Calculated properties

hybrid DFT (HSE06) predicts that a neutral Al-on-Ge antisite in Y3PtAl3Ge2 in P-62m (27-atom cell) has a density of states within about 0.4 eV of the Fermi level of 0.314 states/eV per atom.

optPBE-vdW predicts that monoclinic hafnium tungsten oxide Hf$_{23}$WO$_{6}$ in C2, no. 5 has a density of states within about 0.4 eV of the Fermi level of 0.629 states/eV per atom.

WC predicts that tetragonal hafnium titanium tantalum nitride Hf$_{2}$TiTaN in P4/mmm, no. 123 has a density of states within about 0.4 eV of the Fermi level of 0.743 states/eV per atom.

SOGGA gives a Ga$_{\mathrm{In}}$ center in rhombohedral Ni$_{3}$Au$_{2}$In$_{2}$ intermetallic in R$\bar{3}$m, no. 166 (x_Ga = 12.5%) a density of states within about 0.4 eV of the Fermi level of 0.588 states/eV per atom.